{"formula": "ordered Ga0.875Al0.125As", "sg": "F-43m", "case": "interstitial Cl (Cl(i)), atomically ordered alloy", "xc": "DD-RSH-CAM", "shortest Cl–Al bond length, q = +1 [angstrom]": 2.18, "shortest Cl–Al bond length, q = -1 [angstrom]": 2.27}